DFT results

## tetragonal CaMnSi (space group P4/nmm)
DFT (r2SCAN) results
total magnetic moment per atom: 0.00 μ_B/atom